First-principles data

Within LAK on r²SCAN geometries, bulk InSb (F-43m) in which 1.56% of the antimony sites are occupied by carbon (impurity density 2.3×10²⁰ cm⁻³) (periodic array of neutral dopants, at the undoped r2SCAN+rVV10 lattice, no spin-orbit coupling) (remark: the same calculation in HSE06 missed its lab check) is found to have a ΔEBM (pristine host, rigid-band model, equal hole density) of 0.270 eV, a m_opt (pristine host, rigid-band model, equal hole density) of 0.371 m₀ and an unscreened plasma energy of the undoped host in the rigid-band approximation at the same hole concentration of 0.916 eV.
Within r²SCAN, GaSb (F-43m) with C on 1.56% of the Sb sites (2.7×10²⁰ cm⁻³) (periodic array of neutral dopants, at the undoped r2SCAN+rVV10 lattice, no spin-orbit coupling) (remark: the same calculation in HSE06 missed its lab check) is found to have a ΔEBM (pristine host, rigid-band model, equal hole density) of 0.307 eV, a m_opt (pristine host, rigid-band model, equal hole density) of 0.304 m₀ and an unscreened plasma energy of the undoped host in the rigid-band approximation at the same hole concentration of 1.12 eV.
Within HSE06 on r²SCAN geometries, Se-doped GaSb (F-43m, 6.25% of Sb sites substituted, 1.1×10²¹ cm⁻³) (periodic array of neutral dopants, at the undoped r2SCAN+rVV10 lattice, no spin-orbit coupling) (remark: this method missed its lab check; the sampled k-points may miss some valleys) is found to have an absorption-edge blueshift for the pristine host with as many added electrons and a uniform compensating background of 0.650 eV, a conductivity effective mass of the undoped host with an equal electron concentration in jellium of 0.201 m₀ and a Drude plasma frequency of the pristine host with the same electron concentration and a uniform compensating background of 2.75 eV.
Within TASK on r²SCAN geometries, Ce-doped MgZnO2 (Pmc2₁) with 3.12% of the Mg sites replaced by Ce (6.6×10²⁰ cm⁻³) (ordered alloy, periodic array of neutral dopants, at the undoped r2SCAN lattice, no spin-orbit coupling) (remark: the same calculation in HSE06 missed its lab check) is found to have a shift of the absorption onset to higher energy on filling the rigid bands of the undoped host with as many electrons of 0.695 eV, a m*e,opt of the undoped host in the RBA at matched carrier density of 0.459 m₀ and a ħω_p (unscreened, undoped host in the RBA, equal electron density) of 1.41 eV.
bulk ZnTe (F-43m) in which 1.56% of the tellurium sites are occupied by bromine (impurity density 2.8×10²⁰ cm⁻³) (periodic array of neutral dopants, at the undoped r2SCAN+rVV10 lattice, no spin-orbit coupling) was studied in TASK on r²SCAN geometries (remark: the same calculation in HSE06 missed its lab check), where its shift of the absorption onset to higher energy on filling the rigid bands of the undoped host with as many electrons equals 0.432 eV, its m*e,opt of the undoped host in the RBA at matched carrier density equals 0.251 m₀ and its ħω_p (unscreened, undoped host in the RBA, equal electron density) equals 1.24 eV.
Within r²SCAN, GaAlAs2 (space group P-4m2) with 12.5% of the Ga atoms replaced by Zn (1.4×10²¹ cm⁻³) (ordered alloy, periodic array of neutral dopants, at the undoped r2SCAN lattice, no spin-orbit coupling) (remark: the same calculation in HSE06 missed its lab check) is found to have an absorption-edge blueshift of 0.405 eV, a hole conductivity effective mass of 0.516 m₀ and a bare plasma frequency ωp of 1.91 eV.
orthorhombic Pmc2₁ MgZnO2 with Cl at 1.3×10²¹ cm⁻³ on 3.12% of O sites (ordered alloy, periodic array of neutral dopants, site beside 2 Mg and 2 Zn, at the undoped r2SCAN lattice, site symmetry m, no spin-orbit coupling) was studied in r²SCAN (remark: the same calculation in HSE06 missed its lab check; another form is close in energy, and other methods may prefer it), where its shift of the absorption onset to higher energy on filling the rigid bands of the undoped host with as many electrons equals 1.109 eV, its m*e,opt of the undoped host in the RBA at matched carrier density equals 0.506 m₀ and its ħω_p (unscreened, undoped host in the RBA, equal electron density) equals 1.90 eV.
InSb (F-43m) with Si on 3.12% of the Sb sites (4.5×10²⁰ cm⁻³) (periodic array of neutral dopants, at the undoped r2SCAN+rVV10 lattice, no spin-orbit coupling) was studied in LAK on r²SCAN geometries (remark: the same calculation in HSE06 missed its lab check), where its ΔEBM (pristine host, rigid-band model, equal hole density) equals 0.399 eV, its m_opt (pristine host, rigid-band model, equal hole density) equals 0.380 m₀ and its unscreened plasma energy of the undoped host in the rigid-band approximation at the same hole concentration equals 1.28 eV.
GaAlAs2 (space group P-4m2) with 6.25% of the As atoms replaced by C (1.4×10²¹ cm⁻³) (ordered alloy, periodic array of neutral dopants, at the undoped r2SCAN lattice, no spin-orbit coupling) was studied in HSE06 on r²SCAN geometries (remark: this method missed its lab check), where its absorption-edge blueshift equals 0.146 eV, its hole conductivity effective mass equals 0.504 m₀ and its bare plasma frequency ωp equals 1.94 eV.
SnO2 (P42/mnm) with I on 2.08% of the O sites (1.1×10²¹ cm⁻³) (periodic array of neutral dopants, at the undoped r2SCAN lattice, site symmetry m, no spin-orbit coupling) was studied in HSE06 on r²SCAN geometries (remark: this method missed its lab check; another form is close in energy, and other methods may prefer it), where its shift of the absorption onset to higher energy on filling the rigid bands of the undoped host with as many electrons equals 1.510 eV, its m*e,opt of the undoped host in the RBA at matched carrier density equals 0.386 m₀ and its ħω_p (unscreened, undoped host in the RBA, equal electron density) equals 2.03 eV.
Ge-doped GaSb (F-43m, 6.25% of Sb sites substituted, 1.1×10²¹ cm⁻³) (periodic array of neutral dopants, at the undoped r2SCAN+rVV10 lattice, no spin-orbit coupling) was studied in HSE06 on r²SCAN geometries (remark: this method missed its lab check), where its ΔEBM (pristine host, rigid-band model, equal hole density) equals 0.694 eV, its m_opt (pristine host, rigid-band model, equal hole density) equals 0.349 m₀ and its unscreened plasma energy of the undoped host in the rigid-band approximation at the same hole concentration equals 2.08 eV.